DFT results

harmonic transition-state theory on r2SCAN+rVV10//rev-vdW-DF2 gives Ir(hfac)* + H* to Ir* + Hhfac* on iridium(100) (Hhfac: hexafluoroacetylacetone (enol), hfac: hexafluoroacetylacetonate) (remark: the same calculation in rev-vdW-DF2 missed its lab check on barriers; only an estimate, as no saddle converged) a 200 °C forward rate constant per site at unit coverages, log10(k/s⁻¹) of -2.5, a 300 °C forward rate constant per site at unit coverages, log10(k/s⁻¹) of 0.4, a 400 °C forward rate constant per site at unit coverages, log10(k/s⁻¹) of 2.4 and a log₁₀(k_−1/s⁻¹), reverse step, per site with θ = 1 for each reacting adsorbate, T = 300 °C of 2.8. harmonic transition-state theory on r2SCAN+rVV10//rev-vdW-DF2 gives the reaction CH3CH2OH* → CH2CH2OH* + H* on Ru(0001) precovered with 2.0 CH2CHCHCH2 per nm² (1.02 nm² cell) (remark: the same calculation in rev-vdW-DF2 missed its lab check on clean surfaces' barriers) a log10 kf(200 °C) in s⁻¹ of 5.4, a log10 kf(300 °C) in s⁻¹ of 6.5, a log10 kf(400 °C) in s⁻¹ of 7.4 and a log₁₀(k_−1/s⁻¹), reverse step, per site with θ = 1 for each reacting adsorbate, T = 300 °C of 4.4. harmonic transition-state theory on optB88-vdW//rev-vdW-DF2 gives NiCl₂* → NiCl* + Cl* on δ-Ni₂Si(100) (b < a < c), Ni-terminated, 5.7 I nm⁻² precoverage (in-plane cell area 1.05 nm²) (remark: the same calculation in rev-vdW-DF2 missed its lab check on clean surfaces' barriers; it may split as it lands; the barrier may be too low, as DFT didn't follow the whole path) a log10 kf(200 °C) in s⁻¹ of 3.5, a log10 kf(300 °C) in s⁻¹ of 5.0 and a log10 kf(400 °C) in s⁻¹ of 6.1. harmonic transition-state theory on optB88-vdW//rev-vdW-DF2 predicts that the reaction Sc(acac)3* → Sc(CH3C(O)CHC(CH2)O)(acac)2* + H* on Al/Sc-terminated Al3Sc(111) precovered with 10.3 Sc per nm² (2.03 nm² cell, acac: acetylacetonate) (remark: the same calculation in rev-vdW-DF2 missed its lab check on clean surfaces' barriers; the surface itself rearranges; it may split as it lands; may be too fast, as any rise to the separated fragments isn't counted) has a log10 kf(200 °C) in s⁻¹ of 7.4, a log10 kf(300 °C) in s⁻¹ of 8.4 and a log10 kf(400 °C) in s⁻¹ of 9.1. harmonic transition-state theory on rev-vdW-DF2 gives the reaction Ni(iPr-dad)2* → Ni(iPr-dad)* + iPr-dad* on Ni/Si-terminated NiSi(111) precovered with 1.3 N(CH3)2 per nm² (1.54 nm² cell, iPr-dad: 1,4-diisopropyl-1,4-diazabutadiene) (remark: this method missed its lab check on clean surfaces' barriers; the barrier may be too high, as the path starts above the reactants' lowest state; DFT didn't follow the whole path; may be too fast, as any rise to the separated fragments isn't counted) a log10 kf(200 °C) in s⁻¹ of 2.5, a log10 kf(300 °C) in s⁻¹ of 4.1 and a log10 kf(400 °C) in s⁻¹ of 5.3. harmonic transition-state theory on RPBE//rev-vdW-DF2 gives the reaction Rh(EtCp)(chd)* → Rh(cyclo[C(CHCH3)CHCHCHCH])(chd)* + H* on Rh(111) precovered with 7.6 CO per nm² (1.57 nm² cell, chd: 1,3-cyclohexadiene) (remark: may be too fast, as any rise to the separated fragments isn't counted; the reactant is unbound in this method, so this means little) a log10 kf(200 °C) in s⁻¹ of 6.7, a log10 kf(300 °C) in s⁻¹ of 7.7 and a log10 kf(400 °C) in s⁻¹ of 8.5. harmonic transition-state theory on rev-vdW-DF2 gives breakdown of Zn(C₂H₅)₂ already adsorbed on platinum (111) into Zn(C₂H₅)* and C₂H₅* (remark: this method missed its lab check on barriers; it probably has a faster way to split; the saddle is mainly another motion than the bond's breaking) a log10 kf(200 °C) in s⁻¹ of 12.3, a log10 kf(300 °C) in s⁻¹ of 12.3, a log10 kf(400 °C) in s⁻¹ of 12.3, a log₁₀(k_−1/s⁻¹), reverse step, per site with θ = 1 for each reacting adsorbate, T = 300 °C of 0.9 and a log10 of the probability of reaction per surface impingement from the gas at 300 °C of 0.0. harmonic transition-state theory on r2SCAN+rVV10//rev-vdW-DF2 gives Co(CO)₄* → Co(CO)₃* + CO* over CoSi(100) terminated by Co and Si, H precoverage 12.8 nm⁻² (in-plane cell area 1.17 nm²) (remark: the same calculation in rev-vdW-DF2 missed its lab check on clean surfaces' barriers; the layer rearranges into a higher form than its reference, and a lower one may exist; it may split as it lands; the slab's lower magnetic state isn't used; may be too fast, as any rise to the separated fragments isn't counted; further bonds break past the saddle) a log10 kf(200 °C) in s⁻¹ of 9.5, a log10 kf(300 °C) in s⁻¹ of 10.2 and a log10 kf(400 °C) in s⁻¹ of 10.8. harmonic transition-state theory on optB88-vdW//rev-vdW-DF2 gives the reaction HfF4* + Si* → HfF3* + SiF* on Si-terminated HfSi(210) (axes b < c < a) (remark: the same calculation in rev-vdW-DF2 missed its lab check on barriers; the saddle is only one stage's, and another may be higher; the barrier may be too low, as DFT didn't follow the whole path; DFT didn't follow the whole path) a 200 °C forward rate constant per site at unit coverages, log10(k/s⁻¹) of 0.6, a 300 °C forward rate constant per site at unit coverages, log10(k/s⁻¹) of 2.8, a 400 °C forward rate constant per site at unit coverages, log10(k/s⁻¹) of 4.3 and a log₁₀(k_−1/s⁻¹), reverse step, per site with θ = 1 for each reacting adsorbate, T = 300 °C of 11.1. harmonic transition-state theory on RPBE//rev-vdW-DF2 gives the reaction HCN* → CH* + N* on Al/Co-terminated CoAl(110) precovered with 14.3 Al per nm² (0.91 nm² cell) a log10 kf(200 °C) in s⁻¹ of 3.6, a log10 kf(300 °C) in s⁻¹ of 5.3, a log10 kf(400 °C) in s⁻¹ of 6.5 and a log10 of the probability of reaction per surface impingement from the gas at 300 °C of -3.6. harmonic transition-state theory on rev-vdW-DF2 predicts that Hf(NH)I₃* → HfI₃* + NH* on Hf/N-terminated HfN(100) (remark: this method missed its lab check on barriers; no saddle was found on the path) has a log10 kf(200 °C) in s⁻¹ of -13.3, a log10 kf(300 °C) in s⁻¹ of -8.5, a log10 kf(400 °C) in s⁻¹ of -5.1 and a log₁₀(k_−1/s⁻¹), reverse step, per site with θ = 1 for each reacting adsorbate, T = 300 °C of 10.5. harmonic transition-state theory on RPBE//rev-vdW-DF2 predicts that the reaction cyclo[CCCHCHCH]* → CCHCHCHC* on Al/Cu-terminated θ-CuAl2(101) has a log10 kf(200 °C) in s⁻¹ of -1.5, a log10 kf(300 °C) in s⁻¹ of 1.1, a log10 kf(400 °C) in s⁻¹ of 3.0 and a log10 kb(300 °C) in s⁻¹, backward reaction of 10.8. harmonic transition-state theory on rev-vdW-DF2 predicts that breakdown of Co(CH₂CCH₂)(CO)₂ already adsorbed on cobalt (0001) into Co(CH₂CCH₂)(CO)* and CO* (remark: this method missed its lab check on barriers; the saddle has no imaginary mode on a rigid slab; an earlier saddle may be higher) has a log10 kf(200 °C) in s⁻¹ of 12.2, a log10 kf(300 °C) in s⁻¹ of 12.4, a log10 kf(400 °C) in s⁻¹ of 12.5 and a log₁₀(k_−1/s⁻¹), reverse step, per site with θ = 1 for each reacting adsorbate, T = 300 °C of 9.7. harmonic transition-state theory on RPBE//rev-vdW-DF2 predicts that the dissociation of adsorbed CHCCHC into adsorbed CCHCC and H on the Al/Ru-terminated RuAl(110) surface has a log10 kf(200 °C) in s⁻¹ of 5.5, a log10 kf(300 °C) in s⁻¹ of 6.8, a log10 kf(400 °C) in s⁻¹ of 7.8 and a log₁₀(k_−1/s⁻¹), reverse step, per site with θ = 1 for each reacting adsorbate, T = 300 °C of 6.2. harmonic transition-state theory on RPBE//rev-vdW-DF2 gives the reaction Mo((CH3)3CN)2Cl2* + O* → Mo(CH3C(CH2)(CH3)N)((CH3)3CN)Cl2* + OH* on Mo(110) precovered with 9.1 O per nm² (in-plane cell area 1.75 nm²) (remark: an adsorbed state may be short-lived; it may split as it lands; may be too fast, as any rise to the separated fragments isn't counted) a 200 °C forward rate constant per site at unit coverages, log10(k/s⁻¹) of -9.7, a 300 °C forward rate constant per site at unit coverages, log10(k/s⁻¹) of -6.0 and a 400 °C forward rate constant per site at unit coverages, log10(k/s⁻¹) of -3.4. harmonic transition-state theory on RPBE//rev-vdW-DF2 gives the reaction Ni(acac)2* + H* → Ni(acac)* + Hacac* on Al-terminated Ni2Al3(10-11) (Hacac: acetylacetone (enol), acac: acetylacetonate) (remark: a much lower path may exist; only an estimate, as no saddle converged) a 200 °C forward rate constant per site at unit coverages, log10(k/s⁻¹) of -19.2, a 300 °C forward rate constant per site at unit coverages, log10(k/s⁻¹) of -13.5, a 400 °C forward rate constant per site at unit coverages, log10(k/s⁻¹) of -9.5 and a log₁₀(k_−1/s⁻¹), reverse step, per site with θ = 1 for each reacting adsorbate, T = 300 °C of -17.1. harmonic transition-state theory on optB88-vdW//rev-vdW-DF2 gives the reaction Al(C2H5)3* → Al(C2H5)2* + C2H5* on Al-terminated γ-TiAl(110) precovered with 7.3 Br per nm² (1.37 nm² cell) (remark: the same calculation in rev-vdW-DF2 missed its lab check on clean surfaces' barriers; the surface itself rearranges; the layer has a lower arrangement that the search missed; the saddle has no imaginary mode on a rigid slab; may include a further rebuilding of the surface; the saddle is mainly another motion than the bond's breaking; may be too fast, as any rise to the separated fragments isn't counted) a log10 kf(200 °C) in s⁻¹ of 8.0, a log10 kf(300 °C) in s⁻¹ of 8.8 and a log10 kf(400 °C) in s⁻¹ of 9.4. harmonic transition-state theory on optB88-vdW//rev-vdW-DF2 gives the reaction Co(CO)3(NO)* → Co(CO)3* + NO* on Si-terminated CoSi2(111) precovered with 5.4 I per nm² (1.12 nm² cell) (remark: the same calculation in rev-vdW-DF2 missed its lab check on clean surfaces' barriers; only an estimate, as no saddle converged; may be too fast, as any rise to the separated fragments isn't counted) a log10 kf(200 °C) in s⁻¹ of -1.5, a log10 kf(300 °C) in s⁻¹ of 0.8, a log10 kf(400 °C) in s⁻¹ of 2.4 and a log10(reaction probability per collision from the gas) at 300 °C, site blocking by the layer ignored of -12.4. harmonic transition-state theory on r2SCAN+rVV10//rev-vdW-DF2 predicts that the reaction Al(CH3)3* → Al(CH3)2* + CH3* on Al-terminated Al3Ti(110) precovered with 3.6 N(CH3)2 per nm² (1.4 nm² cell) (remark: the same calculation in rev-vdW-DF2 missed its lab check on clean surfaces' barriers; an adsorbed state may be short-lived; it may split as it lands; the layer rearranges into a higher form than its reference, and a lower one may exist; the barrier may be far too high, as the top wasn't joined to the reactant; no saddle, as the path falls straight to the products; further bonds break past the saddle) has a log10 kf(200 °C) in s⁻¹ of -0.1, a log10 kf(300 °C) in s⁻¹ of 1.7 and a log10 kf(400 °C) in s⁻¹ of 2.9. harmonic transition-state theory on rev-vdW-DF2 gives the surface step MoI₄* + Si* → MoI₃* + SiI* on the Si-terminated Mo₃Si(110) surface carrying 17.7 preadsorbed Si per nm² (in-plane cell area 1.35 nm²) (remark: this method missed its lab check on clean surfaces' barriers; the surface itself rearranges; the search may have missed a lower arrangement of the layer; the path may rise further; only an estimate, as no saddle converged) a 200 °C forward rate constant per site at unit coverages, log10(k/s⁻¹) of 6.0, a 300 °C forward rate constant per site at unit coverages, log10(k/s⁻¹) of 7.1, a 400 °C forward rate constant per site at unit coverages, log10(k/s⁻¹) of 8.0 and a log₁₀(k_−1/s⁻¹), reverse step, per site with θ = 1 for each reacting adsorbate, T = 300 °C of -3.3. harmonic transition-state theory on RPBE//rev-vdW-DF2 gives the reaction TiCpCl3* → TiCpCl2* + Cl* on Si-terminated C54-TiSi2(111) precovered with 17.6 Ti per nm² (in-plane cell area 1.36 nm²) (remark: the program warned about an electronic state; an adsorbed state may be short-lived; it may split as it lands; may be too fast, as any rise to the separated fragments isn't counted) a log10 kf(200 °C) in s⁻¹ of 10.6, a log10 kf(300 °C) in s⁻¹ of 10.9 and a log10 kf(400 °C) in s⁻¹ of 11.2. harmonic transition-state theory on RPBE//rev-vdW-DF2 gives Si₃H₈* dissociation to SiH₃SiH₂SiH₂* + H* on the (112) face of Si-terminated tetragonal MoSi₂ carrying 4.0 PF₃ per nm² (in-plane cell area 1.24 nm²) (remark: the surface itself rearranges; the layer rearranges into a lower form than its reference; an adsorbed state may be short-lived; the layer has a lower arrangement that the search missed; counts from the reactant's rearranged layer; the top may be too high, as its layer is in a higher form than the reactant's; the search may have missed a lower arrangement of the layer; the reactant is unbound in this method, so this means little) a log10 kf(200 °C) in s⁻¹ of 7.2, a log10 kf(300 °C) in s⁻¹ of 8.0 and a log10 kf(400 °C) in s⁻¹ of 8.5. harmonic transition-state theory on r2SCAN+rVV10//rev-vdW-DF2 predicts that the reaction SiHCl3* → SiCl3* + H* on Si-terminated IrSi(011) (axes b < a < c) precovered with 2.5 CH2CHCH2 per nm² (1.57 nm² cell) (remark: the same calculation in rev-vdW-DF2 missed its lab check on clean surfaces' barriers; the saddle has no imaginary mode on a rigid slab; may be too fast, as any rise to the separated fragments isn't counted) has a log10 kf(200 °C) in s⁻¹ of 2.7, a log10 kf(300 °C) in s⁻¹ of 4.4, a log10 kf(400 °C) in s⁻¹ of 5.5 and a log10(reaction probability per collision from the gas) at 300 °C, site blocking by the layer ignored of -8.3. harmonic transition-state theory on r2SCAN+rVV10//rev-vdW-DF2 gives the elementary step Mo(N(CH₃)₂)4(NH₃)* → Mo(N(CH₃)₂)4(NH₂)* + H* on the Mo/N-terminated β-Mo₂N(001) surface (remark: the same calculation in rev-vdW-DF2 missed its lab check on barriers; may include the slab's own magnetism; the barrier may be far too high, as the path may not begin at the reactant's lowest pose; only an estimate, as no saddle converged) a log10 kf(200 °C) in s⁻¹ of 9.4, a log10 kf(300 °C) in s⁻¹ of 10.0, a log10 kf(400 °C) in s⁻¹ of 10.4 and a log₁₀(k_−1/s⁻¹), reverse step, per site with θ = 1 for each reacting adsorbate, T = 300 °C of -3.2.